{"formula": "interstitial oxygen in low-density amorphous InGaZnO4 (4.75 g/cm³)", "case": "at a site where it rests at charge 0 as a peroxide ion, with O bonded to Zn at 1.92 Å, In at 2.20 Å, and O bonded to In at 2.14 Å, In at 2.31 Å", "xc": "DD-PBE0", "remark": "a learned potential made the glass; not checked against measurements, and a related check on crystals missed; a single hole may be bound too weakly; one site in one model; includes a lasting rearrangement of the glass", "transition level below conduction band (0/-1) [eV]": 0.86, "transition level below conduction band (-1/-2) [eV]": 1.79, "transition level above valence band (0/-1) [eV]": 3.46, "transition level above valence band (-1/-2) [eV]": 2.52}